Computed values

[harmonic transition-state theory on optB88-vdW//rev-vdW-DF2] CHNH(a) → CH(a) + NH(a), HfN(100), Hf/N termination (remark: the same calculation in rev-vdW-DF2 missed its lab check on barriers; the program warned about an electronic state; a much lower path may exist): decadic logarithm of the forward rate coefficient in s⁻¹ at 200 °C = -9.0, decadic logarithm of the forward rate coefficient in s⁻¹ at 300 °C = -5.2, decadic logarithm of the forward rate coefficient in s⁻¹ at 400 °C = -2.4, lg(k_rev/s⁻¹) at 300 °C, site-normalised, unit coverages = 2.5
[rev-vdW-DF2] CF₃ on the (0001) surface of cobalt: q_Bader(ads) = -0.48 e, Δφ on adsorption at 0.85 nm² per adsorbate = 0.49 eV, highest harmonic vibrational frequency of the adsorbate = 962 cm^-1
[PBE0-D3(BJ)/SMD//B3LYP-D4] CH₃COOH + Si(OH)₃(OSi(OH)₃) → Si(OH)₃(OC(O)(CH₃)) + Si(OH)₄ (aqueous phase), solutes in molecular (undissociated) form, 1 M in pure water, implicit solvation only (remark: checked against only a few measurements): ΔG_rxn at 25 °C = 25.1 kJ/mol
[r²SCAN-D4//ωB97X-D3(BJ)] the gas-phase dissociative electron attachment e⁻ + PCl2(SMe) → PCl(SMe) + Cl⁻ (remark: not checked against measurements): 0 K thermochemical threshold energy = -0.31 eV